{"compound": "melt-quenched amorphous InGaZnO4 (quench rate 3 K/ps)", "system": "Zn atom (with a share of the trapped electrons; neighbours O at 1.93, 2.05 and 2.20 Å; nearest metal Ga at 2.39 Å; 4.01 Å from the defect) at interstitial H (charge -1; as a hydroxyl; nearest metals Ga at 2.4 Å, Zn at 2.5 Å, Zn at 2.6 Å, In at 2.7 Å and In at 2.8 Å)", "method": "r2SCAN ΔSCF", "remark": "not checked against measurements; a learned potential made the glass; metals trap two of the electrons, and in HSE06 such forms are almost never as stable as charge +1; includes a lasting rearrangement of the glass; without the cell's charged background, about 0.2 eV higher per unit of positive charge", "core-level Zn 2p binding-energy shift (relative to its element's mean in the defect-free film) [eV]": 0.12}